Simulation summary

Within PET-OMat-S+D3(BJ) (machine-learned potential), a neutral native Ba interstitial (Ba_i) in cubic barium fluoride in Fm-3m, cubic (24-atom host supercell, Ba-rich regime) is found to have a defect formation enthalpy ΔH_f of 3.32 eV. kermesite (antimony oxysulfide) was studied in r²SCAN (remark: doubtful: it includes the strain energy of another functional's geometry), where its ΔE_f equals -0.70 eV atom⁻¹. IrRhIn2(110) in Fm-3m, cubic (9.1 Å slab) was studied in GGA-PBEsol, where its work function equals 4.84 eV. A sheet of 1T-Ta2CS2 in P-3m1 (2 layers) was studied in HSE12, where its calculated VBM–CBM gap equals 0.00 eV. Within HSE06, the (11-20) surface of NaNiO6I in P312 (9.9 Å film) is found to have a VBM depth below vacuum of 8.63 eV. Within r²SCAN, neutral antisite Tl on the Te sublattice (Tl_Te) in Tl5Te2Br in I4/mcm, tetragonal (supercell size: 32 atoms) is found to have an average outward movement of the atoms coordinating the defect site of 0.001 angstrom and a largest displacement of a host atom of 0.228 angstrom. Within r²SCAN, the (100) face of CdSe (cadmium selenide) in Pmmn, orthorhombic (6.5 Å slab) is found to have a calculated VBM–CBM gap of 1.90 eV. In the lab, bulk CdSe (phase not stated) shows a band gap of 1.74 eV (direct, approximate). Within GGA-PBEsol, a neutral Ag vacancy (V_Ag) (next to 6 Ca and 3 Sr) in SrCa4Ag2 in P2_1/m, monoclinic (supercell size: 28 atoms) is found to have an electronic density of states near the Fermi level (within about 0.4 eV) of 0.911 states/eV per atom. Within MACE-MPA-0 (machine-learned potential), Ca3Ir2B in C2/c, monoclinic is found to have a ΔE_f of -0.44 eV atom⁻¹. The (110) surface of LaTa2Fe3 in P4/mmm (6.4 Å film) was studied in GGA-PBEsol, where its electronic density of states near the Fermi level (within about 0.2 eV) equals 1.153 states/eV per atom, its spin polarization near E_F equals -48.31 % and its largest atomic spin magnetic moment equals 1.314 μB. Cd4TeSe2S in Pm was studied in PBEsol+D3, where its calculated VBM–CBM gap equals 0.43 eV. Hf replacing Nb (Hf_Nb) (site 1 of 2) in monoclinic Nb6C5 (1 in every 18 substituted) was studied in HSE06, where its electronic density of states near the Fermi level (within about 0.4 eV) equals 0.269 states/eV per atom.